With r2SCAN, we obtain for a (101)-oriented surface of NiB in I41/amd, No. 141 (outermost layer Ni, subsurface B and Ni) a surface energy σ of 2.39 J m⁻².
With r²SCAN+rVV10, we obtain for the (001) surface of K3AsS4 in Pnma (ending in half a plane of S over 2 K, KS, 2 S, As, As, 2 S, KS, 2 K and 2 S) a surface energy σ of 0.32 J m⁻².
With r²SCAN+rVV10, we obtain for a (010)-oriented surface of K4ZnBi2 in C2221, No. 20 (outermost layer half a plane of K, subsurface K2Zn) a surface energy σ of 0.28 J m⁻².
With r2SCAN, we obtain for a (101)-oriented surface of stannite Cu2ZnSnSe4 (outermost layer half a plane of Zn, subsurface Se) a surface energy σ of 0.54 J m⁻².
With r2SCAN, we obtain for a (11-2)-oriented surface of titanite-type CaAlTaO5 (outermost layer O, subsurface O and CaAlO) a surface energy σ of 1.22 J m⁻².
Calculations on a (101)-oriented surface of HoZn3 in Pnma, No. 62 (outermost layer Zn, subsurface Ho) with r2SCAN yield a surface energy σ of 1.38 J m⁻².
Calculations on a (100)-oriented surface of CaNiP2O7 in P-1, No. 2 (outermost layer O, subsurface O and O) with r²SCAN+U yield a surface energy σ of 0.50 J m⁻².
Calculations on a (0001)-oriented surface of CaCrF6 in R-3, No. 148 (outermost layer half a plane of Ca, subsurface 3 F) with r²SCAN+U yield a surface energy σ of 0.39 J m⁻².
Calculations on a (102)-oriented surface of InGeTaS5 in P-1, No. 2 (outermost layer GeS2, subsurface S) with r2SCAN yield a surface energy σ of 0.16 J m⁻².
With r²SCAN+rVV10, we obtain for a (101)-oriented surface of ZnBeTe2 in I-42d, No. 122 (outermost layer half a plane of Te, subsurface Zn) a surface energy σ of 0.83 J m⁻².
Calculations on the (001) surface of Ta6S in P-1 (ending in TaS over Ta) with r2SCAN yield a surface energy σ of 1.90 J m⁻².
With r²SCAN+U, we obtain for a (10-1)-oriented surface of TaVO4 in P21/c, No. 14 (outermost layer 2 O, subsurface TaV) a surface energy σ of 1.33 J m⁻².